Co$_{2}$N (dicobalt nitride) in #58, (100) facet, 6.3 Å thick by TASK -> WF 4.1 eV
delta-Ni$_{2}$Al$_{3}$ in #164 by HSE06 -> density of states within about 0.4 eV of the Fermi energy 0.199 states/eV per atom
BiCa$_{8}$Sb$_{5}$ in #82, neutral native Ca interstitial (Ca$_{\mathrm{i}}$), 28-atom supercell, referenced to the pure elements by HSE06 (remark: doubtful: it includes the strain energy of another functional's geometry) -> formation energy 0.1 eV
AuLa$_{2}$Ge in #225, (110) facet, 10.5 Å thick by HISS+SOC -> calculated VBM–CBM gap 0.0 eV
Sc3In2Al in P4/mmm by HSE06 -> density of states within about 0.4 eV of the Fermi energy 0.586 states/eV per atom
Fr5AuBr4 in Fmmm, Se substituting for Br (site 2 of 2), 1 in 12 by r2SCAN (remark: doubtful: two programs disagree under PBEsol) -> maximum site-projected spin moment 0.858 Bohr magnetons
Ba2Pt5Ga4 in Fmmm by HSE06 -> density of states within about 0.4 eV of the Fermi energy 0.305 states/eV per atom
SnZn$_{2}$Zr$_{5}$ in #69, neutral Zr antisite on the Zn site (Zr$_{\mathrm{Zn}}$), 32-atom supercell, referenced to the pure elements by r2SCAN (remark: doubtful: it includes the strain energy of another functional's geometry) -> formation energy 0.7 eV